DFT results

According to transition-state theory on r²SCAN+rVV10, the reaction [C4H10N]* + HfCl4 → Cl* + [C4H10N]HfCl3 at a full inhibitor layer of butylamine (bound by BuNH2 + OH* → C4H10N* + H2O; 4.2 per nm²) on amorphous HfO2 with 6.7×10¹⁴ OH/cm² (1.19 nm² cell, gas at 10 Pa) (remark: not checked against measurements; one patch of a glass that a learned potential made; with estimated vibrations) has a log10 of the net rate per site in s⁻¹ at 150 °C, ignoring competing reactions of -2.1, a log10 of the net rate per site in s⁻¹ at 250 °C, ignoring competing reactions of -2.0 and a log10 of the net rate per site in s⁻¹ at 350 °C, ignoring competing reactions of -1.8.